DFT results

Q: What does HSEsol give for RePt8 (I4/mmm)?
A: The calculated band gap is 0.00 eV.

Q: What does AM05 give for ZrNb3C4 (I4/mmm, No. 139)?
A: The calculated band gap is 0.00 eV.

Q: What does DD-r2SCANH give for SrO3 (Aea2, No. 41)?
A: The calculated band gap is 6.57 eV.

Task: estimate the M06-SX result for Zr2SnS6 (P-3m1).
Answer: calculated band gap 2.01 eV

Q: What does CAM-B3LYP give for InGa3NP2As (Pmm2, No. 25)?
A: The calculated band gap is 3.21 eV.

Task: estimate the GW (G₀W₀@r2SCAN) result for Ba2YSbO6 (Fm-3m, No. 225) (in the Ba2ScSbO6 lattice).
Answer: calculated band gap 6.54 eV

Q: What does mBJ give for ordered Mg0.5Cd0.5Se (I41/amd, No. 141)?
A: The calculated band gap is 1.23 eV.

Task: estimate the DFT (LDA) result for GaAlSeS (P3m1, No. 156) ((0001) biaxial strain, ε_∥ = -3%, ε_⊥ = 0).
Answer: calculated band gap 0.96 eV

Task: estimate the N12-SX result for Zr2ZnAl (Cmmm, No. 65).
Answer: calculated band gap 0.00 eV

Q: What does HSEsol+SOC give for MgCdPb2N4 (I-4, No. 82)?
A: The calculated band gap is 0.17 eV.

Q: What does HSE06+D3(BJ) give for Sn2TiS2Se4 (P-3m1, No. 164) (-1.5% biaxial strain parallel to (0001))?
A: The calculated band gap is 0.56 eV.

Task: estimate the DFT-HSE06 result for zinc blende BeSe.
Answer: calculated band gap 3.52 eV
In the lab, it shows a band gap of 4.2 eV.